DFT results

Formula; Symmetry; Case; Theory; Remark; Result
Rh on Ta's site in amorphous Ta4N5; -; mean over sites; PBEsol on r2SCAN geometries; "not checked against measurements; a learned potential made the glass; sites were chosen for an easy hop of the host's atom"; barrier to hop into a neighbouring Ta vacancy 0.94 eV
gaseous InHBr2; -; name: dibromohydridoindium; r2SCAN-D4//ωB97X-D3(BJ); not checked against measurements; "vertical ionization energy 10.06 eV; adiabatic ionization energy 9.69 eV; vertical electron affinity 0.61 eV; adiabatic electron affinity 1.88 eV; anion vertical detachment energy 2.76 eV"
fcc Rh(100) with one adsorbed Ru atom per cell; -; 116 Å² surface cell; LAK + Boltzmann transport; "the same calculation in r2SCAN missed its lab check; a lower electronic state was found but not used"; "diffuseness 1 - p of electron scattering (share of drift momentum lost, 0 if specular) 0.670; added resistivity times thickness per surface of a thick film 4.42 μΩ cm nm; diffuse-scattering cross-section per defect 26.6 Å²; rise in resistivity times thickness over the clean surface's, scaled to one defect per nm² 1.76 μΩ cm nm"
AlIr; Pm3̄m, #221; freestanding 0.21 nm thick membrane with (110) surface orientation, made, 1-atom-thick layer; PBEsol on rescaled r2SCAN geometries; -; "largest atomic magnetic moment 0.34 μB; lowest atomic magnetic moment (negative if opposed to the largest) 0.00 μB; net sum of the atomic magnetic moments (per 2-atom cell) 0.34 μB"
Cu(111) (clean surface); -; "reaction [CO2]H* + RuO4 → [CO2]ORuO2(OH)* at a full inhibitor layer of HCOOH (bound by HCOOH → CHO2* + ½ H2; 6.7 per nm²), A = 1.48 nm², P = 10 Pa"; transition-state theory on rev-vdW-DF2//r2SCAN+rVV10; "not checked against measurements; with estimated vibrations"; "log10 of the net rate per site in s⁻¹, ignoring competing reactions (150 °C) -0.6; log10 of the net rate per site in s⁻¹, ignoring competing reactions (250 °C) -1.7; log10 of the net rate per site in s⁻¹, ignoring competing reactions (350 °C) -3.4"
pseudomorphic Ni/Pt(111); -; -; rev-vdW-DF2; "the same calculation in r2SCAN+rVV10 missed its lab check on wetting; the program warned about an electronic state"; binding energy per atom of the first monolayer against free atoms (positive if bound) 4.57 eV
In-Ga-Zn oxide (amorphous, 5:1:6 metal atomic ratio); -; "Ga atom (neighbours O at 1.86, 1.87 and 1.88 Å; nearest metal Zn at 2.79 Å; 1.86 Å from the defect) with the most spin in its sphere at an O vacancy (charge +1; the missing O was bonded to 1 In, 1 Ga and 1 Zn; nearest metals Zn at 1.7 Å, Ga at 1.9 Å, In at 2.7 Å, Zn at 3.3 Å and Zn at 3.3 Å)"; LAK on r2SCAN geometries; "a learned potential made the glass; it may ionize in a larger cell; this form is never the stable one in HSE06"; "net s spin on the atom (in its PAW sphere) 0.081 electrons; net p spin on the atom (in its PAW sphere) 0.088 electrons; net d spin on the atom (in its PAW sphere) 0.007 electrons"
PZT 50/50; R3m, #160; molybdenum replacing titanium, Δμ_i = 0 for all elements, relative to the elemental phases; HSE06; "a hybrid suits this metal reservoir poorly; not checked against measurements"; formation energy with Fermi level at valence band top (charge -2) 9.94 eV
Ge(100)-(2×1), with one H on each dimer atom; -; reaction Ge-H* + HfCl4 → Ge-Cl* + HfHCl3 (ligand's swap with surface hydrogen), 1.28 nm² cell; r2SCAN+rVV10; -; "Ge-Cl distance at the transition state (a bond that the reaction forms) 2.43 Å; Hf-H distance at the transition state (a bond that the reaction forms) 1.88 Å; Ge-H distance at the transition state (a bond that the reaction breaks) 2.09 Å; Hf-Cl distance at the transition state (a bond that the reaction breaks) 2.57 Å; lower bound on the transition state's imaginary frequency 55 cm-1"
amorphous In-Ga-Zn oxide (In:Ga:Zn = 2:1:1); -; "In atom (bonded to 5 O; 3.66 Å from the defect) at an O vacancy holding one H (charge -1; as H on metal; the missing O was bonded to 1 In and 2 Ga; nearest metals Ga at 1.8 Å, In at 2.1 Å, Ga at 2.7 Å, In at 3.2 Å and Zn at 3.3 Å)"; HSE06 on r2SCAN geometries; "such values missed their lab check, which had only other elements; a learned potential made the glass; it may ionize in a larger cell; metals trap two of the electrons, and in HSE06 such forms are almost never as stable as charge +1; includes a lasting rearrangement of the glass"; quadrupole coupling C_Q of ¹¹⁵In 296 MHz
alpha-ThSi2-type LaSi2; I41/amd; r2SCAN structure; LAK + Boltzmann transport with a constant relaxation time; the same calculation in r2SCAN missed its lab check on Hall coefficients for a constant mean free path; "ordinary weak-field Hall coefficient at 295 K (negative if electron-like) (field along a) -1.99 ×10⁻¹⁰ m³/C; ordinary weak-field Hall coefficient at 295 K (negative if electron-like) (field along c) 1.08 ×10⁻¹⁰ m³/C; ordinary weak-field Hall coefficient at 295 K (negative if electron-like) (averaged over directions) -0.967 ×10⁻¹⁰ m³/C"
nickel monosilicide; Pnma, #62; tungsten diffusing interstitially, cell setting with b < a < c; optB86b-vdW on r2SCAN geometries; not checked against measurements; "migration barrier (along [010]) 3.04 eV; migration barrier (within the (001) plane) 3.05 eV; upper bound on the migration barrier (in all three dimensions) 3.32 eV; solution energy at the highest saddle (against bulk W) 5.57 eV; energy of the true interstitial above the lowest form, where it takes a host atom's site 2.36 eV; migration barrier as a true interstitial, never resting on a host atom's site 0.97 eV"
hafnium silicate; I4₁/amd, #141; hafnium vacancy defect, charge -3, spin 1/2, about Cs symmetry, nucleus: O with 1 Si at 1.61 Å and 2 Hf at 2.13 to 2.30 Å, 2.74 Å from the atom with the most spin, mean of 2 alike; PBEsol on HSE06 geometries; "this charge is never the stable one; the sign means little, as η is near 1"; quadrupole coupling eQVzz/h of ¹⁷O -2.30 MHz
CH3CH2CH2C adsorbed on Si-terminated NbSi2(10-12); -; -; r2SCAN+rVV10//rev-vdW-DF2; the same calculation in rev-vdW-DF2 missed its lab check; formation energy (against CH4(g) and H2(g)) 2.78 eV
dipolar dissociation (DD) channel e⁻ + Al(GeH₃)Cl₂ → Cl⁻ + [Al(GeH₃)Cl]⁺ + e⁻ (gas phase); -; -; CCSD(T)//ωB97X-D3(BJ); not checked against measurements; thermochemical threshold energy at 0 K 8.28 eV
reaction CH₃CH₂CH₂C* → CH₃CH₂CHC* + H* on Ru/Si-terminated CsCl-type RuSi(110); -; -; RPBE//rev-vdW-DF2; not checked against measurements; reaction energy (each species adsorbed separately) 0.17 eV